| Formula | Space group | System | Functional | Volume [Å³ per atom] |
|---|---|---|---|---|
| ZnMg₃Te₄ | P4̄3m | (111) biaxial strain, ε = +2% | PET-OMat-S+D3(BJ) (machine-learned potential) | 32.5 |
| spinel Ga₂MgO₄ | - | (001) biaxial strain, ε = +1.5% | DFT (LDA) | 10.3 |